Calculated properties

With PBEsol, we obtain for Co₄Cr (I4/m) (remark: doubtful) a heat of formation of 0.05 eV per atom. Calculations on V₂O (P3̄m1) with r2SCAN yield a density of electronic states g(E) within roughly 0.2 eV on either side of the Fermi level of 0.645 states/eV per atom and a mean magnitude of the group velocity on the Fermi surface of 2.624 10⁵ m/s. With PBEsol, we obtain for Y₄Te₃ (R3̄m) a heat of formation of -1.15 eV per atom. Calculations on Pb₄SnS₂Te₃ (Cm) with SevenNet-0 (machine-learned potential) yield a Hill shear modulus of 9.60 GPa, a Young's modulus (Voigt–Reuss–Hill average) of 26.03 GPa, a ν_VRH of 0.356, a speed of sound (longitudinal, polycrystalline) of 2.422 km s⁻¹, a S-wave velocity of the polycrystalline material of 1.145 km s⁻¹ and a Debye temperature from elastic constants of 121.3 K. Calculations on BiAg₂KCl₆ (R3̄) with r2SCAN yield a heat of formation of -1.18 eV per atom. With optB88-vdW, we obtain for Al₇Pt (P2/m) a density of electronic states g(E) within roughly 0.2 eV on either side of the Fermi level of 0.392 states/eV per atom. Calculations on SrHSCl (P63mc) with PBEsol yield an atomic volume of 26.3 Å³/atom. Calculations on ordered Hg₀.₂Zn₀.₈Te (I4̄m2) (+1.2% [100]/[001] shear strain) with PBEsol yield a minimum optical phonon frequency ω_min at the Γ point (imaginary modes negative) of 25.06 cm-1.